First-principles data

crystal  case  method  integrated spin density summed over all C sites [electrons]  integrated spin density summed over all S sites [electrons]  integrated spin density summed over all Si sites [electrons]
4H-SiC  C_Si-S_C complex, 4H host, C-sublattice h site and Si-sublattice k site, +1 charge state, spin-1/2, near-Cs symmetry  PBEsol on HSE06 geometries  0.66  0.04  0.30